D88 Ti5Si3, Sb_Si center, 1/18 substitution by TM → density of states within about 0.4 eV of the Fermi energy 0.715 states/eV per atom